Compound & Space group & Theory & Remark & top zone-centre optical mode [1/cm] \\
\hline
Sc8Si & I4/mmm & GGA-PBEsol & without LO-TO splitting & 232 \\
Ir3Cu & I4/mmm & MACE-MPA-0 (machine-learned potential) & without LO-TO splitting & 180 \\